1. wurtzite AlN with Be on 25% of the cation sites and Si on 25% of the cation sites, stress-free, one quasi-random Al24Be12Si12N48 cell, uniform polarization reversal through the layered hexagonal structure: r2SCAN+rVV10 average displacement of the anions with respect to the cations 1.167 Å, path-averaged dynamical charge of the anion -2.96 e
2. hydroxylated hexagonal La2O3(0001) (10.0 OH nm⁻²), reaction O-H* + O-ZrCl3* → (O)2ZrCl2* + HCl (later ligand exchange; following O-H* + ZrCl4 → O-ZrCl3* + HCl; the grafted Zr is bonded to one O and two OH of the surface), 1.20 nm² cell: transition-state theory on ωB97M-V//r2SCAN+rVV10 (remark: r2SCAN+rVV10 missed its lab check on barriers; a lower path may exist; may be largely strain; other bonds change too; the products lie above the transition state) log10 of the rate constant in s⁻¹ at 100 °C -11.7, log10 of the rate constant in s⁻¹ at 200 °C -6.4, log10 of the rate constant in s⁻¹ at 300 °C -2.9, log10 of the rate constant in s⁻¹ at 400 °C -0.4
3. precursor complex in the gas-phase ligand metathesis of TiHBr3 with AlH3 giving TiH2Br2 and AlH2Br, singlet: ωB97M-V//ωB97X-D3(BJ) (remark: not checked against measurements) ΔH(298 K) relative to separated reactants -116.1 kJ mol⁻¹
4. a bilayer of MoSiGeN4 (N-Ge-N-Mo-N-Si-N from the bottom) on WSi2N4 in AbBcBbA CbBaBbC stacking, sites lettered from the bottom, anions in capitals, strained to a common lattice: r2SCAN+rVV10 (remark: not checked against measurements) stacking energy relative to AbBcBbA BaAcAaB 39.15 meV per unit cell, interlayer gap Δz between the interfacial atomic planes 3.036 Å, potential step (top vacuum minus bottom vacuum) 555.2 mV, rigid-layer shear (C) mode frequency 9.8 cm⁻¹, rigid-layer breathing mode frequency 27.9 cm⁻¹, bottom-to-top interlayer electron transfer Δn 0.62 ×10¹² cm⁻²
5. H at an O vacancy near the interface of amorphous Al2O3 with ZnO(11-20), 0.5 Å into the ZnO from interface 1: HSE06 (remark: one site in one model; not checked against measurements) binding energy (bound if positive) versus interstitial H at a depth of 5.5 Å in ZnO, Fermi energy at the CBM of ZnO 1.51 eV
6. the gas-phase ligand exchange NbBr5 + SiH2I2 → NbBr4I + SiH2BrI: transition-state theory with Eckart tunneling on PBE0-D3(BJ)//ωB97X-D3(BJ) (remark: not checked against measurements) base-10 logarithm of the limiting high-pressure rate constant k∞ in cm³ molecule⁻¹ s⁻¹ at 100 °C -23.8, base-10 logarithm of the limiting high-pressure rate constant k∞ in cm³ molecule⁻¹ s⁻¹ at 200 °C -22.1, base-10 logarithm of the limiting high-pressure rate constant k∞ in cm³ molecule⁻¹ s⁻¹ at 300 °C -21.0, base-10 logarithm of the limiting high-pressure rate constant k∞ in cm³ molecule⁻¹ s⁻¹ at 400 °C -20.2
7. gas-phase oxidative addition Rh(C2H4)Cp + H2S → RhH(C2H4)Cp(SH): r2SCAN-D4//ωB97X-D3(BJ) (remark: the same calculation in ωB97M-V missed its lab check on transition metals' reaction enthalpies) enthalpy change of the reaction at 298 K -139.7 kJ mol⁻¹
8. (101) surface of α-cristobalite SiO2 with 4.9 Q³ silanols/nm², band of the O-H stretch of weakly hydrogen-bonded OH bonded to Si (the lower in wavenumber of 2 such; one mode per cell) at the reacting site before the step O-HfBr3* + NH3 → O-HfBr2(NH2)* + HBr (earlier: HfBr4 binds at O-H and loses Br as HBr), 1.6 nm² cell: PBEsol avg. bond length (stretching bonds) 0.986 Å
9. the reaction Si3H8* → SiH3SiH2* + SiH3* on Si-terminated TaSi2(10-12) precovered with 7.9 Br per nm², 1.53 nm² cell: harmonic transition-state theory on RPBE//rev-vdW-DF2 (remark: the surface itself rearranges; an adsorbed state may be short-lived; it may split as it lands; the layer has a lower arrangement that the search missed; the layer rearranges into a higher form than its reference, and a lower one may exist; may include a further rebuilding of the surface; only an estimate, as no saddle converged; the reactant is unbound in this method, so this means little) log10 of the forward rate coefficient in s⁻¹ at 200 °C -29.7, log10 of the forward rate coefficient in s⁻¹ at 300 °C -22.7, log10 of the forward rate coefficient in s⁻¹ at 400 °C -17.8
10. second intermediate species formed as H3PO4 splits the aluminum–phosphorus bond of AlCl2(H2O)-PH2 (a cluster mimicking AlP) in aqueous solution, 3 further explicit waters, etchant at 1 mol/L, a path on which the metal first binds the new group; at this point: with the bond whole and a new group other than water on the metal: B3LYP-D4/C-PCM distance between the central Al and the leaving P 2.540 Å
11. first intermediate in the aqueous cleavage of the Ti-O bond of Ti(OSiH3)2(OH)-OSiH3 (a cluster model of a silicate of Ti) by HF, 3 further explicit waters, etchant at 1 mol/L, a path on which the metal first binds the new group; at this point: with the bond whole and a new group other than water on the metal: B3LYP-D4/C-PCM distance between the central Ti and the leaving O 1.848 Å, new Ti–F bond length 1.875 Å, entering group–reaction centre–leaving group bond angle 161 degrees
12. m-ZrO2, Ti replacing Zr (TiZr), net spin 1 μB at charge -1 and 2 μB at charge -2: HSE06 (remark: such barriers missed their lab check, and real ones can be far lower) classical electron capture barrier at charge -1 from the configuration coordinate diagram 0.13 eV
13. amorphous HfO2 film on amorphous In2O3, In atom (bonded to 5 O at 2.08 to 2.21 Å and 1 N at 2.27 Å; bonded to the added N; 3.4 Å into the amorphous In2O3 from the interface) at an O vacancy with added N (charge +5; 1.6 Å into the amorphous In2O3 from the interface) in a stack: HSE06 ΔSCF (remark: atoms' shifts narrowly missed their lab check; one small model of the interface; includes a wider rearrangement of the stack; atoms move off their sites) In 3d CLS vs. mean BE inside defect-free a-In2O3 0.37 eV
14. a-InGaO (In:Ga = 1:1), Ga atom (bonded to 5 O and 1 H; to 4 O without the defect; 1.97 Å from the defect) at an O vacancy with one H 2.1 Å away (charge -1; as H on metal; the missing O was bonded to 3 Ga; the metals nearest to the vacant site are Ga at 1.7 Å, In at 1.7 Å, Ga at 2.7 Å, Ga at 3.3 Å and Ga at 3.4 Å): r²SCAN (remark: not checked against measurements; a learned potential made the glass; metals trap two of the electrons, and in HSE06 such forms are almost never as stable as charge +1; includes a lasting rearrangement of the glass; without the cell's charged background, about 0.2 eV higher per unit of positive charge; with the core hole its sign may differ) initial-state ΔBE(Ga 1s) vs. the Ga mean in the defect-free film 0.29 eV, initial-state ΔBE(Ga 1s) vs. the same atom without the defect 0.22 eV
15. a-GaZnO (Ga:Zn = 2:1), O atom (bonded to 2 Ga and 1 Zn; to 3 Ga and 1 Zn without the defect; 2.83 Å from the defect) at interstitial H (charge -1; as a hydroxyl; nearest metals Zn at 2.3 Å, Ga at 2.4 Å, Ga at 2.5 Å, Ga at 2.7 Å and Ga at 2.8 Å): LAK on r2SCAN geometries (remark: such values missed their lab check; a learned potential made the glass; metals trap two of the electrons; includes a lasting rearrangement of the glass) ¹⁷O quadrupolar coupling constant C_Q 5.18 MHz
16. (111)-oriented TiN with O on every N site of the next growth layer and H attached to one of every three such O atoms, surface O atom (bonded to 3 Ti, and to Hf of the adsorbate; 0.2 Å above the adsorbate-free surface's top heavy atom) beside reacted Hf(NEtMe)4 (turned into C12H35HfN4 (with H3 from the slab, on O)), coverage 0.62 per nm²: r2SCAN on r2SCAN+rVV10 geometries (remark: an idealized termination; other products may be lower; the hole is probably overscreened in this small cell) QTAIM charge of O in the presence of the core hole, including the hole's charge -0.85 e
17. alpha-As2Se3, Nb replacing As (NbAs), on the 4e site with 3 Se neighbours at a mean 2.43 Å: HSE06 (remark: less sure for a partly filled d or f shell; a charge may not be stable) (0/-) CTL above the VBM 1.43 eV, (0/-) CTL below the CBM 0.61 eV, (-/2-) CTL above the VBM 1.50 eV, (-/2-) CTL below the CBM 0.53 eV
18. cubic InP in #216, Be–O defect pair (BeIn–OP), in its lowest form at each charge: DD-r2SCAN defect relaxation volume for q = 0 -31.0 Å^3, strain derivative of the formation energy in charge state 0 under tensile biaxial strain in the (001) plane 125 meV/%, rate of change of the formation energy with uniaxial-stress tensile strain along [110], q = 0, lowest value over orientations 20 meV/%, rate of change of the formation energy with uniaxial-stress tensile strain along [110], q = 0, highest value over orientations 104 meV/%
19. wurtzite GaN with Ca on 16.7% of the cation sites and Hf on 16.7% of the cation sites, (0001) film at -2% biaxial strain, one quasi-random Ga32Ca8Hf8N48 cell, uniform polarization reversal through the layered hexagonal structure: r2SCAN+rVV10 average displacement of the anions with respect to the cations 1.323 Å, path-averaged dynamical charge of the anion -2.95 e
20. O_i near the SiO2/4H-SiC interface on the polar c-plane faces, 0.4 Å into the amorphous SiO2 from interface 2, the C face, (000-1), of 4H-SiC against SiO2, bonded to 1 C + 1 Si at charge +1, bonded to 3 Si at charge -2: HSE06 (remark: one site in one model; one charge is only metastable; this method missed its lab check) Et − Ev (+1/0), 4H-SiC -1.11 eV, +1/0 ionization level below the CBM of 4H-SiC 4.24 eV, thermodynamic charge-state transition energy (+1/0) measured from the valence band top of amorphous SiO2 1.22 eV, separation between the amorphous SiO2 conduction-band edge and the +1/0 trap level, EC − Et 6.25 eV, Et − Ev (0/-1), 4H-SiC 3.75 eV, 0/-1 ionization level below the CBM of 4H-SiC -0.61 eV
21. Y3Al5O12 garnet, Cu replacing Al (CuAl), on the 16a site with 6 O neighbours at a mean 1.92 Å: HSE06 (remark: less sure for a partly filled d or f shell; a charge may not be stable; the carriers may be the host's own; the host's gap may be too narrow; this method missed its lab check) (2+/+) CTL above the VBM 0.00 eV, (2+/+) CTL below the CBM 6.28 eV
22. monoclinic HfO2 in #14, N–S defect pair (NO–SO), charge +1, at a 3-fold site of O, C1 symmetry, local vibrational mode: the only one: r²SCAN (remark: its lab check passed, but had no case like this; may lie within the host's longitudinal optical band) harm. freq. 844 cm⁻¹, ω_harm (³²S → ³⁴S at the defect S atom) 841 cm⁻¹
23. a-InZnO (In:Zn = 2:1), In atom (bonded to 5 O; 3.19 Å from the defect) at interstitial H (charge -1; as a hydroxyl; nearest metals Zn at 2.4 Å, In at 2.8 Å, In at 2.9 Å, In at 3.0 Å and In at 3.1 Å): r²SCAN (remark: not checked against measurements; a learned potential made the glass; metals trap two of the electrons, and in HSE06 such forms are almost never as stable as charge +1; without the cell's charged background, about 0.2 eV higher per unit of positive charge; with the core hole its sign may differ) initial-state ΔBE(In 1s) vs. the In mean in the defect-free film -0.29 eV, initial-state ΔBE(In 1s) vs. the same atom without the defect 0.13 eV
24. bare NiAl(110), ordered monolayer of the carboxylic acid C12H24O3 (R-COOH → RCOO* + ½ H2, R = 11-hydroxyundecyl), 4.33 molecules per nm², 1 per cell: rev-vdW-DF2 (remark: this kind of calculation missed its lab check; such changes were mostly too negative) coating-induced work function change -1.54 eV